Relaxed structures from a DFT study of an As dangling bond (backed by three Ga) near the interface of HfO2 on GaAs(110)

They can include metastable forms and reference structures, such as a clean host or a free molecule. Learned potentials proposed many of the starting structures, and made any amorphous part.

A reaction's end (As48Ga48H5Hf39O79, net moment 1 μB), relaxed in HSE06:
219
Lattice="11.3358 0 0 0 12.0234 0 -0.0142 0.5917 27.5038" pbc="T T T"
As 7.101 0.053 0.01
Ga 8.227 2.246 0.081
As 1.266 0.108 0.304
As 6.917 4.341 0.278
Ga 2.856 2.041 0.43
As 1.363 4.034 0.437
Ga 8.767 10.345 0.535
Ga 8.551 6.101 0.641
Ga 2.674 10.157 0.561
As 1.32 8.077 0.725
As 7.412 8.247 0.74
Ga 2.658 6.029 0.787
Ga 5.863 0.149 2.203
As 9.825 2.152 2.183
Ga 0.041 0.221 2.402
As 4.327 2.093 2.41
Ga 5.693 4.147 2.41
As 4.323 10.219 2.366
Ga 0.008 4.047 2.453
As 4.338 6.173 2.506
Ga 5.696 8.206 2.499
As 9.992 6.104 2.584
As 10.006 10.211 2.612
Ga 11.297 8.16 2.71
As 7.099 0.151 4.35
Ga 8.537 2.139 4.302
As 1.451 0.19 4.43
Ga 2.948 2.134 4.442
As 1.487 4.123 4.411
As 7.098 4.127 4.424
Ga 2.89 10.218 4.404
Ga 8.491 6.132 4.51
Ga 2.879 6.157 4.492
As 7.122 8.174 4.496
Ga 8.507 10.2 4.532
As 1.499 8.183 4.569
As 9.943 2.164 6.338
Ga 5.708 0.156 6.376
Ga 0.046 4.154 6.398
As 4.27 10.193 6.433
Ga 0.038 0.174 6.457
As 4.292 2.149 6.478
Ga 5.702 4.151 6.451
As 4.296 6.162 6.49
As 9.955 6.162 6.469
Ga 0.034 8.174 6.537
Ga 5.684 8.186 6.48
As 9.965 10.183 6.502
Ga 8.53 2.169 8.357
As 1.472 4.175 8.384
As 7.13 12.172 8.37
Ga 2.859 2.152 8.475
As 7.106 4.166 8.455
Ga 2.88 6.178 8.501
Ga 8.523 6.174 8.465
As 1.462 8.172 8.518
As 7.11 8.191 8.472
Ga 2.848 10.202 8.451
Ga 8.558 10.176 8.512
As 1.421 12.193 8.494
As 9.986 2.196 10.335
Ga 5.686 12.184 10.349
Ga 0.073 4.192 10.369
Ga 5.639 4.17 10.445
As 4.25 2.147 10.487
As 4.272 6.202 10.523
As 9.942 6.166 10.456
Ga 0.064 8.136 10.537
Ga 5.656 8.23 10.455
As 4.209 10.213 10.474
As 10.007 10.153 10.515
Ga 0.031 12.202 10.549
As 7.289 12.182 12.212
Ga 8.501 2.279 12.252
As 1.533 4.17 12.329
As 7.032 4.193 12.442
Ga 8.39 6.213 12.359
As 7.031 8.23 12.454
Ga 8.578 10.119 12.503
Ga 2.743 10.208 12.501
Ga 2.913 2.128 12.586
As 1.461 8.113 12.574
As 1.369 12.23 12.646
Ga 2.978 6.145 12.65
Ga 5.682 12.102 13.94
Ga -0.002 4.507 14.147
As 10.024 2.349 14.196
As 9.675 6.247 14.405
Ga 11.181 8.204 14.423
As 4.163 10.234 14.414
Ga 5.687 4.167 14.529
Ga 5.65 8.249 14.508
As 4.349 2.062 14.562
Ga 11.121 12.236 14.631
As 4.294 6.191 14.747
As 9.795 10.198 14.677
H 8.978 2.415 15.288
O 1.161 5.077 15.422
O 6.465 11.691 15.615
H 6.616 8.464 15.72
O 7.005 4.139 15.959
O 0.396 8.039 16.317
O 0.07 0.738 16.511
Hf 4.36 11.946 16.628
Hf 8.316 5.631 16.731
Hf 1.567 6.278 16.82
O 8.653 7.9 17.209
O 9.048 3.833 17.299
Hf 10.224 9.073 17.342
O 6.519 6.31 17.438
Hf 7.222 11.63 17.401
O 3.067 1.217 17.463
O 5.844 1.211 17.479
O 2.722 10.779 17.493
Hf 10.373 2.349 17.645
Hf 6.91 2.882 17.619
O 3.226 7.509 17.638
O 8.515 1.33 17.684
O 2.889 4.941 17.695
O 5.356 10.538 17.79
O 8.968 10.668 17.805
O 5.084 3.805 17.874
O 0.24 5.563 18.044
Hf 4.628 5.966 18.025
Hf 1.286 12.223 18.058
O 1.067 2.484 18.197
Hf 3.188 3.048 18.377
Hf 3.686 9.314 18.495
O 8.723 5.967 18.726
O 0.027 10.455 18.703
Hf 7.408 7.572 18.93
O 10.803 0.961 19.128
O 10.628 7.964 19.063
O 5.268 7.782 19.234
O 7.271 11.784 19.497
Hf 10.548 5.952 19.632
Hf 9.339 11.699 19.599
O 7.147 3.234 19.655
O 10.404 3.47 19.661
O 2.14 9.101 19.879
O 7.674 9.272 19.88
O 1.917 0.709 19.981
O 4.309 2.185 20.034
O 2.225 3.785 20.038
O 4.888 5.269 19.991
O 4.202 10.353 20.234
Hf 0.707 2.437 20.435
Hf 0.155 9.178 20.396
Hf 6.271 10.473 20.652
O 7.225 6.777 20.797
Hf 8.766 3.394 20.921
Hf 5.506 3.493 20.941
O 8.93 1.259 20.979
O 0.662 6.404 21.041
O 10.103 10.62 21.114
Hf 3.468 0.619 21.236
O 9.41 5.284 21.209
Hf 5.254 6.839 21.29
O 3.281 7.092 21.448
O 5.415 12.152 21.538
Hf 2.257 5.186 21.555
O 10.078 8.083 21.691
Hf 3.129 9.183 21.77
O 5.305 8.848 21.906
O 0.147 1.312 22.089
O 0.887 3.714 22.111
O 7.206 4.33 22.106
O 4.097 4.31 22.238
O 1.146 8.935 22.249
O 7.474 10.829 22.368
O 2.878 1.898 22.578
Hf 8.175 6.237 22.556
O 3.014 11.099 22.553
O 5.895 2.347 22.695
Hf 9.181 9.586 22.771
Hf 9.658 0.913 22.875
O 9.299 3.002 22.854
Hf 0.198 7.266 23.06
O 5.861 6.535 23.204
O 7.765 8.189 23.189
Hf 6.201 12.332 23.34
O 1.765 5.906 23.377
O 9.988 6.066 23.609
Hf 0.934 2.433 23.749
O 10.031 11.166 23.813
O 3.539 8.835 23.944
O 7.872 1.143 24.026
Hf 4.207 3.077 23.953
Hf 7.575 3.192 24.004
Hf 5.919 8.732 23.951
O 10.248 8.605 24.202
O 5.376 10.691 24.174
O 4.564 1.01 24.482
O 7.807 5.325 24.469
Hf 3.392 11.422 24.543
O 10.693 1.47 24.62
O 1.686 12.489 24.658
O 2.412 3.249 24.832
O 3.995 5.072 24.782
O 0.173 4.25 24.909
O 5.905 3.57 25.005
Hf 5.806 5.728 25.175
O 0.904 7.301 25.171
O 7.511 9.791 25.227
Hf 2.027 5.277 25.283
O 0.974 9.896 25.335
Hf 9.799 5.101 25.361
Hf 11.3 11.69 25.395
O 5.763 7.663 25.583
H 7.189 10.62 25.622
Hf 2.579 8.562 25.656
O 8.804 3.375 25.777
H 7.622 9.215 26.012
Hf 10.771 8.581 26.091
O 3.425 10.345 26.303
O 3.134 6.792 26.42
O 9.76 6.783 26.57
O 10.061 10.436 26.65
H 3.9 2.602 26.78

A reaction's end (As48Ga48H5Hf39O79, net moment 1 μB), relaxed in HSE06:
219
Lattice="11.3358 0 0 0 12.0234 0 -0.0142 0.5917 27.5038" pbc="T T T"
As 7.083 0.08 0.034
Ga 8.234 2.235 0.083
As 7.511 8.341 0.181
As 1.255 0.133 0.284
As 6.87 4.285 0.28
Ga 2.845 2.045 0.437
As 1.308 3.999 0.426
Ga 2.632 10.166 0.535
Ga 8.829 10.435 0.499
Ga 8.549 5.977 0.567
As 1.279 8.08 0.718
Ga 2.579 6.003 0.78
Ga 5.856 0.183 2.211
As 9.799 2.167 2.186
As 4.297 10.257 2.321
Ga 0.043 0.252 2.388
As 4.3 2.104 2.423
Ga 5.662 4.147 2.418
Ga 11.289 4.082 2.428
Ga 5.63 8.227 2.366
As 4.306 6.176 2.452
As 9.928 6.17 2.548
As 9.993 10.266 2.598
Ga 11.268 8.213 2.694
Ga 8.514 2.154 4.3
As 1.438 0.214 4.416
As 7.074 0.171 4.357
Ga 2.917 2.164 4.442
As 7.076 4.144 4.42
As 1.449 4.157 4.384
As 7.096 8.201 4.357
Ga 2.871 10.233 4.386
Ga 2.859 6.182 4.466
Ga 8.454 6.156 4.488
As 1.474 8.201 4.55
Ga 8.489 10.226 4.504
As 9.928 2.182 6.327
Ga 0.019 0.187 6.441
Ga 5.681 0.18 6.375
Ga 0.023 4.181 6.383
Ga 5.684 4.17 6.446
As 9.928 6.186 6.443
Ga 5.67 8.207 6.394
As 4.252 10.21 6.408
As 4.266 2.175 6.473
As 4.281 6.183 6.457
Ga 0.015 8.194 6.525
As 9.94 10.198 6.48
Ga 8.515 2.186 8.348
As 1.454 4.196 8.368
As 7.091 4.183 8.447
Ga 8.506 6.194 8.447
As 7.09 8.209 8.409
Ga 2.833 10.215 8.435
As 7.111 12.19 8.362
As 1.404 0.183 8.478
Ga 2.838 2.171 8.472
Ga 2.867 6.198 8.478
As 1.444 8.188 8.503
Ga 8.54 10.193 8.494
As 9.974 2.212 10.324
Ga 5.672 12.198 10.345
Ga 0.059 4.21 10.36
Ga 5.628 4.183 10.441
As 9.926 6.183 10.441
Ga 5.646 8.243 10.41
As 4.234 2.162 10.482
As 4.262 6.216 10.496
Ga 0.049 8.152 10.528
As 4.197 10.225 10.457
As 9.991 10.167 10.5
Ga 0.019 12.214 10.54
Ga 8.491 2.292 12.245
As 7.281 12.194 12.204
As 1.519 4.185 12.323
As 7.021 4.206 12.441
Ga 8.381 6.225 12.352
As 7.019 8.24 12.417
Ga 8.57 10.127 12.496
Ga 2.735 10.219 12.492
Ga 2.902 2.143 12.585
Ga 2.97 6.159 12.626
As 1.449 8.125 12.563
As 1.358 12.242 12.637
Ga 5.682 12.115 13.939
As 10.015 2.356 14.188
Ga 11.324 4.516 14.15
As 9.662 6.256 14.404
Ga 11.179 8.205 14.426
As 4.162 10.244 14.4
Ga 5.677 4.183 14.536
Ga 5.641 8.251 14.478
As 4.344 2.074 14.56
Ga 11.112 12.242 14.629
As 4.27 6.206 14.727
As 9.789 10.2 14.674
H 8.967 2.424 15.279
O 1.14 5.065 15.443
O 6.464 11.698 15.612
H 6.633 8.448 15.673
O 6.996 4.156 15.972
O 0.403 8.035 16.317
O 0.072 0.743 16.506
Hf 4.365 11.944 16.624
Hf 8.314 5.639 16.746
Hf 1.584 6.272 16.827
O 8.658 7.902 17.226
O 9.054 3.836 17.299
Hf 10.238 9.074 17.348
Hf 7.224 11.631 17.401
O 3.07 1.216 17.454
O 5.847 1.215 17.477
O 6.523 6.328 17.462
O 2.736 10.777 17.498
Hf 6.921 2.883 17.629
O 8.516 1.331 17.69
Hf 10.379 2.345 17.65
O 2.916 4.937 17.69
O 3.254 7.502 17.666
O 5.361 10.531 17.773
O 8.975 10.671 17.806
O 5.101 3.813 17.91
O 0.267 5.579 18.072
Hf 4.648 5.964 18.074
Hf 1.29 12.216 18.055
O 1.072 2.482 18.2
Hf 3.204 3.04 18.378
Hf 3.708 9.316 18.504
O 8.723 5.962 18.747
O 0.053 10.436 18.686
Hf 7.435 7.583 18.958
O 10.807 0.948 19.123
O 10.627 7.963 19.074
O 5.303 7.804 19.273
O 7.259 11.767 19.496
Hf 9.33 11.695 19.608
O 7.164 3.235 19.661
O 10.416 3.475 19.668
Hf 10.556 5.952 19.654
O 2.159 9.104 19.89
O 7.726 9.281 19.916
O 1.936 0.703 19.97
O 4.33 2.175 20.037
O 2.248 3.784 20.033
O 4.928 5.29 20.029
O 4.235 10.332 20.245
Hf 0.723 2.432 20.428
Hf 0.172 9.173 20.396
Hf 6.294 10.453 20.692
Hf 8.779 3.404 20.931
O 7.264 6.831 20.854
O 8.934 1.259 20.969
Hf 5.522 3.49 20.951
O 0.677 6.398 21.05
O 10.133 10.615 21.103
Hf 3.493 0.602 21.224
O 9.411 5.292 21.235
Hf 5.29 6.864 21.338
O 3.309 7.084 21.472
Hf 2.278 5.178 21.561
O 5.43 12.127 21.561
O 10.054 8.056 21.701
Hf 3.146 9.172 21.78
O 5.319 8.851 21.994
O 0.157 1.295 22.066
O 0.915 3.7 22.104
O 7.22 4.336 22.118
O 4.103 4.278 22.247
O 1.152 8.92 22.248
O 7.537 10.868 22.357
O 3.027 11.084 22.541
O 2.895 1.873 22.568
Hf 8.186 6.259 22.605
O 5.929 2.326 22.687
Hf 9.186 9.575 22.76
Hf 9.668 0.891 22.859
O 9.316 2.987 22.854
Hf 0.203 7.258 23.075
O 5.919 6.509 23.233
O 1.785 5.903 23.383
O 7.745 8.264 23.39
Hf 6.237 12.308 23.358
O 9.996 6.057 23.624
Hf 0.961 2.398 23.731
O 10.031 11.142 23.8
O 7.905 1.128 24.036
Hf 4.211 3.022 23.951
Hf 7.591 3.163 23.994
O 3.529 8.865 23.986
Hf 5.863 8.68 24.134
O 10.254 8.607 24.191
O 5.438 10.667 24.192
O 4.58 0.968 24.474
O 7.835 5.273 24.486
Hf 3.414 11.369 24.532
O 10.717 1.447 24.591
O 1.729 12.458 24.648
O 2.427 3.194 24.843
O 3.998 5.01 24.788
O 0.202 4.19 24.864
O 5.916 3.48 25.012
Hf 5.817 5.617 25.176
O 0.853 7.276 25.168
Hf 9.838 5.029 25.348
Hf 2.028 5.235 25.273
O 0.951 9.863 25.327
Hf -0.013 11.673 25.374
O 5.544 7.474 25.643
Hf 2.518 8.533 25.673
O 8.821 3.327 25.797
Hf 10.686 8.574 26.095
O 6.686 9.6 26.115
H 6.523 10.548 26.25
O 3.402 10.323 26.309
O 3.033 6.741 26.422
H 8.656 8.622 26.499
O 9.836 6.624 26.613
O 10.134 10.543 26.661
H 3.91 2.639 26.808
